r2SCAN+rVV10 run on hexagonal GaN(11-20)/MgTiO3(01-12) stack finished: work of interfacial separation = 2.61 J/m^2, closest atomic contact across the interface = 1.89 angstrom, potential step due to the interface dipole = 0.701 eV
r2SCAN+rVV10 run on LaYO3(110)/BiNbO4(010) stack finished: work of interfacial separation = 1.25 J/m^2, closest atomic contact across the interface = 2.14 angstrom, potential step due to the interface dipole = -1.61 eV
r2SCAN+rVV10 run on CaO(100)/Na2PtO2(001) stack finished: work of interfacial separation = 0.601 J/m^2, closest atomic contact across the interface = 2.37 angstrom, potential step due to the interface dipole = 0.697 eV
r2SCAN+rVV10 run on CaS(100)/CaHI(001) stack, coincidence cell 2 finished: work of interfacial separation = 0.220 J/m^2, closest atomic contact across the interface = 3.61 angstrom, potential step due to the interface dipole = -0.0718 eV
r2SCAN+rVV10 run on TlBr(110)/Si(110) stack finished: work of interfacial separation = 0.856 J/m^2, closest atomic contact across the interface = 2.41 angstrom, potential step due to the interface dipole = -1.09 eV
r2SCAN+rVV10 run on ScSe(100)/Co2MnSi(110) stack finished: work of interfacial separation = 2.05 J/m^2, closest atomic contact across the interface = 2.43 angstrom, contact potential = -1.60 eV
r2SCAN+rVV10 run on InSb(100)/HgCdTe2(001) [zincblende (100)] stack finished: work of interfacial separation = 0.918 J/m^2, closest atomic contact across the interface = 2.72 angstrom, potential step due to the interface dipole = -0.201 eV
r2SCAN+rVV10 run on YSi(111)/MnPt(110) stack finished: work of interfacial separation = 2.96 J/m^2, closest atomic contact across the interface = 2.42 angstrom, contact potential = -0.946 eV
r2SCAN+rVV10 run on TiW(100) [bcc (100)]/MgF2(110) stack, coincidence cell 4 (remark: this method failed a lab check: work of separation) finished: work of interfacial separation = 0.927 J/m^2
r2SCAN+rVV10 run on InF3(01-12)/ZnO(11-20) stack finished: work of interfacial separation = 1.74 J/m^2, closest atomic contact across the interface = 2.04 angstrom, potential step due to the interface dipole = 1.21 eV
r2SCAN+rVV10 run on NaI(100)/BaI2(001) stack finished: work of interfacial separation = 0.293 J/m^2, closest atomic contact across the interface = 3.14 angstrom, potential step due to the interface dipole = -0.0563 eV
r2SCAN+rVV10 run on KI(100)/Sc2O3(100) stack, coincidence cell 2 finished: work of interfacial separation = 0.850 J/m^2, closest atomic contact across the interface = 2.47 angstrom, potential step due to the interface dipole = 0.872 eV